Simulation summary

[PET-OMAD-S (machine-learned potential)] Ga3AlP2Sb2 (R3m), -2.4% uniaxial strain along [11-20]: cell volume per atom = 24.0 A^3/atom